First-principles data

| Formula | Symmetry | System | experimental value | Method | Remark | Electron affinity [eV] |
|---|---|---|---|---|---|---|
| InAlN2 | P3m1 | (11-20) surface, 8.3 Å film | - | PBE+D3 | - | 4.24 |
| Zn2STe | P3m1 | (11-20) surface, 8.1 Å film | - | DFT-PBE | - | 3.42 |
| trigonal SnSi$_2$Ge$_3$(11-20) | #156 | 8.1 Å film, hydrogen-capped | - | DFT-PBEsol | - | 3.42 |
| cubic NaAgO(110) | #216 | 8.1 Å film | - | DFT-PBE | - | 3.39 |
| A-type yttrium sesquioxide(0001) | #164 | 17.7 Å film | Y2O3 (Ia-3): electron affinity 1.84 eV | DFT-r2SCAN | - | 1.80 |
| HfSe$_2$ (hafnium(IV) selenide) | - | nanosheet, under -0.8% of biaxial strain in its plane | - | DFT-PBE | - | 4.97 |
| monoclinic InGa$_3$Se$_4$ | #11 | nanosheet, 3 layers | - | PBE+D3(BJ) | doubtful | 4.25 |
| trigonal GaAlPSb(11-20) | #156 | 16.4 Å film | - | PBEsol+D3(BJ) | - | 4.19 |